According to HSE06+SOC, mobile holes (h⁺) in Sb4Se3S3 in Pmc2_1, no. 26 has a Seebeck coefficient (1e+18 cm⁻³ doping, 600 K) of 681 uV/K, a Seebeck coefficient (1e+19 cm⁻³ doping, 600 K) of 483 uV/K, a Seebeck coefficient (1e+20 cm⁻³ doping, 600 K) of 286 uV/K and a Seebeck coefficient (1e+21 cm⁻³ doping, 600 K) of 101 uV/K.

According to HSE06+SOC, conduction electrons in Na2GeS3 in P2_1/c, no. 14 has a Seebeck coefficient (1e+18 cm⁻³ doping, 600 K) of -524 uV/K, a Seebeck coefficient (1e+19 cm⁻³ doping, 600 K) of -332 uV/K, a Seebeck coefficient (1e+20 cm⁻³ doping, 600 K) of -179 uV/K and a Seebeck coefficient (1e+21 cm⁻³ doping, 600 K) of -80 uV/K.

At the HSE06+SOC level, electrons in MgSe in R3m shows a Seebeck coefficient (1e+18 cm⁻³ doping, 600 K) of -382 uV/K, a Seebeck coefficient (1e+19 cm⁻³ doping, 600 K) of -194 uV/K and a Seebeck coefficient (1e+20 cm⁻³ doping, 600 K) of -61 uV/K.

According to r2SCAN+SOC, conduction electrons in thortveitite-type Cd2V2O7 has a Seebeck coefficient (1e+18 cm⁻³ doping, 600 K) of -732 uV/K, a Seebeck coefficient (1e+19 cm⁻³ doping, 600 K) of -534 uV/K, a Seebeck coefficient (1e+20 cm⁻³ doping, 600 K) of -338 uV/K and a Seebeck coefficient (1e+21 cm⁻³ doping, 600 K) of -159 uV/K.

According to r2SCAN+SOC, electrons in α-Ta2C in P-3m1 (remark: The undoped crystal's own electrons and holes change the coefficient by 10 μV/K or more up to 10²¹ per cm³ at 300 K, up to 10²¹ at 600 K and up to 10²¹ at 900 K, and the second set's often at heavier doping and lower temperature too. Those values hang on the overlap, and on giving electrons and holes the same relaxation time. r2SCAN can close a real gap. HSE06 gives these bands no gap) has a Seebeck coefficient (1e+18 cm⁻³ doping, 600 K) of -51 uV/K, a Seebeck coefficient (1e+19 cm⁻³ doping, 600 K) of -51 uV/K, a Seebeck coefficient (1e+20 cm⁻³ doping, 600 K) of -50 uV/K and a Seebeck coefficient (1e+21 cm⁻³ doping, 600 K) of -47 uV/K.

According to HSE06+SOC, conduction electrons in AgZn2GaSe4 in I-42m, no. 121 has a Seebeck coefficient (1e+18 cm⁻³ doping, 600 K) of -324 uV/K, a Seebeck coefficient (1e+19 cm⁻³ doping, 600 K) of -146 uV/K and a Seebeck coefficient (1e+20 cm⁻³ doping, 600 K) of -44 uV/K.

At the r2SCAN+SOC level, conduction electrons in SrMg(SO4)2 in R-3, no. 148 shows a Seebeck coefficient (1e+18 cm⁻³ doping, 600 K) of -490 uV/K, a Seebeck coefficient (1e+19 cm⁻³ doping, 600 K) of -295 uV/K and a Seebeck coefficient (1e+20 cm⁻³ doping, 600 K) of -122 uV/K.

At the r2SCAN+SOC level, holes in Ba3SrMg4F16 in Cm (remark: The holes are so heavy that they may hop rather than move in bands, which the calculation assumes) shows a Seebeck coefficient (1e+18 cm⁻³ doping, 600 K) of 779 uV/K, a Seebeck coefficient (1e+19 cm⁻³ doping, 600 K) of 581 uV/K, a Seebeck coefficient (1e+20 cm⁻³ doping, 600 K) of 383 uV/K and a Seebeck coefficient (1e+21 cm⁻³ doping, 600 K) of 188 uV/K.

According to r2SCAN+SOC, conduction electrons in Mg8ZnN6 in P6_3/mcm, no. 193 has a Seebeck coefficient (1e+18 cm⁻³ doping, 600 K) of -375 uV/K, a Seebeck coefficient (1e+19 cm⁻³ doping, 600 K) of -189 uV/K and a Seebeck coefficient (1e+20 cm⁻³ doping, 600 K) of -60 uV/K.

At the HSE06+SOC level, holes in SiP2O7 in P21/c shows a Seebeck coefficient (1e+18 cm⁻³ doping, 600 K) of 727 uV/K, a Seebeck coefficient (1e+19 cm⁻³ doping, 600 K) of 529 uV/K, a Seebeck coefficient (1e+20 cm⁻³ doping, 600 K) of 332 uV/K and a Seebeck coefficient (1e+21 cm⁻³ doping, 600 K) of 146 uV/K.

According to HSE06+SOC, conduction electrons in Sr2CaP4 in Fdd2, no. 43 has a Seebeck coefficient (1e+18 cm⁻³ doping, 600 K) of -623 uV/K, a Seebeck coefficient (1e+19 cm⁻³ doping, 600 K) of -425 uV/K, a Seebeck coefficient (1e+20 cm⁻³ doping, 600 K) of -237 uV/K and a Seebeck coefficient (1e+21 cm⁻³ doping, 600 K) of -89 uV/K.

At the HSE06+SOC level, mobile holes (h⁺) in Ba2TiSe4 in P2_1/m, no. 11 shows a Seebeck coefficient (1e+18 cm⁻³ doping, 600 K) of 689 uV/K, a Seebeck coefficient (1e+19 cm⁻³ doping, 600 K) of 490 uV/K, a Seebeck coefficient (1e+20 cm⁻³ doping, 600 K) of 292 uV/K and a Seebeck coefficient (1e+21 cm⁻³ doping, 600 K) of 97 uV/K.